Computed values

Compound, Space group, Functional, Softest optical mode frequency at q = 0 (negative if unstable) [1/cm]
InGa5P5Sb, P3m1, MACE-MPA-0 (machine-learned potential), 36.64